{"formula": "vanadium(II) selenide", "sg": "Cmcm, orthorhombic", "case": "at 4 GPa", "xc": "PBEsol", "maximum first-shell bond length around vanadium [Å]": 2.534, "volumetric change [%]": -4.141}